Relaxed structures from a DFT study of the gas-phase reaction Mo(cyclo[CH2CHCHCHCHCHCH])(CO)2 + Si(OH)2(OSiH3)2 → MoH(cyclo[CH2CHCHCHCHCHCH])(OSi(OH)(OSiH3)2)(CO)2; second reactant: a molecular model of a geminal silanol, surface modeled: silica

They can include metastable forms and fragments. Learned potentials proposed many of the starting structures.

The reactants' complex (9 C, 16 H, 1 Mo, 6 O and 3 Si atoms, singlet), relaxed in ωB97X-D3(BJ):
35
pbc="F F F"
Mo 1.165 -0.488 0.078
C 1.216 -0.649 2.358
H 1.025 0.154 3.076
C 0.06 -1.346 1.921
H -0.887 -1.017 2.353
C -0.025 -2.363 0.908
H -1.048 -2.559 0.568
C 0.99 -2.937 0.169
H 0.686 -3.587 -0.657
C 2.443 -2.975 0.599
H 2.567 -3.585 1.513
H 3.031 -3.458 -0.193
C 2.969 -1.562 0.802
H 3.981 -1.366 0.436
C 2.543 -0.72 1.852
H 3.213 0.08 2.18
C 1.401 1.411 0.068
O 1.477 2.581 0
C 2.289 -0.405 -1.558
O 3.025 -0.369 -2.444
O -0.827 2.259 -1.865
H -0.046 2.639 -1.439
Si -1.615 1.042 -1.14
O -0.78 -0.399 -1.153
H -0.686 -0.817 -2.016
O -1.947 1.308 0.412
Si -1.694 2.391 1.624
H -1.26 3.692 1.063
H -0.666 1.867 2.553
H -2.976 2.556 2.353
O -2.949 0.781 -2.015
Si -3.942 1.753 -2.906
H -5.237 1.046 -3.057
H -3.346 1.998 -4.241
H -4.151 3.044 -2.203
